{"compound": "HfCp(NMe2)3 adsorbed on amorphous SiO2 with 4.1 Si-CH3 per nm²", "system": "coverage 0.69 per nm², intact", "method": "r²SCAN+rVV10", "remark": "one small patch, and a learned potential made the glass", "smallest interatomic distance between non-bonded adsorbate Hf and surface H atoms [Å]": 3.44, "maximum adsorption-induced Hf–C bond length change [Å]": 0.032, "maximum adsorption-induced C–N bond length change [Å]": -0.010}
{"compound": "HfCp2Me2 adsorbed on Si(100)-(2×1), with one H on each dimer atom", "system": "coverage 0.85 per nm², intact", "method": "r²SCAN+rVV10", "smallest interatomic distance between non-bonded adsorbate Hf and surface H atoms [Å]": 3.29, "maximum adsorption-induced Hf–C bond length change [Å]": 0.012}
{"compound": "Hf(MeCp)2Me(OMe) adsorbed on amorphous Si3N4 with 4.3 NH2 and 4.3 NH per nm²", "system": "coverage 0.43 per nm², intact", "method": "r²SCAN+rVV10", "remark": "one small patch, and a learned potential made the glass; the surface is metastable, as it has a lower form", "smallest interatomic distance between non-bonded adsorbate Hf and surface H atoms [Å]": 3.13, "maximum adsorption-induced Hf–C bond length change [Å]": -0.037, "maximum adsorption-induced Hf–O bond length change [Å]": 0.029, "largest change in d(C–C) from the free to the adsorbed molecule [Å]": 0.012}
{"compound": "HfF4/H(1 ML, fcc)/Ru(0001)", "system": "coverage 0.99 per nm², intact", "method": "r²SCAN+rVV10", "smallest interatomic distance between non-bonded adsorbate Hf and surface H atoms [Å]": 2.77, "maximum adsorption-induced Hf–F bond length change [Å]": 0.009}
{"compound": "Hf(NEtMe)4 adsorbed on Ge(100)-(2×1), with one H on each dimer atom", "system": "coverage 0.39 per nm², intact", "method": "r²SCAN+rVV10", "smallest interatomic distance between non-bonded adsorbate Hf and surface H atoms [Å]": 3.33}
{"compound": "Hf(NEtMe)4 adsorbed on Si0.5Ge0.5(100)-(2×1), with one H on each dimer atom", "system": "coverage 0.41 per nm², intact", "method": "r²SCAN+rVV10", "remark": "one random arrangement of the alloy", "smallest interatomic distance between non-bonded adsorbate Hf and surface H atoms [Å]": 3.38}